Li3MgPt4Zn4 (Cm) by HSE06 → calculated band gap 0.00 eV
C14H12F4At2N2 (P2_1/c) by HSE06+D3 → calculated band gap 4.15 eV